* Cr₃GeN [#113], (100) surface, film 10.6 angstroms in thickness: GGA-PBE (remark: doubtful: the average over energy may be far from the value at the Fermi level itself, and can even change the other way) mean density of states in a window of roughly ±0.2 eV centred on E_F 0.987 states/eV per atom